Simulation summary

Y4Ga2O [I4/mmm], (100) surface, 4.5 Å film by DFT (LDA) (remark: doubtful: the cells may differ in a second way, such as a distortion that only some of them made, so their differences needn't come from the stated change) -> work function 2.8 eV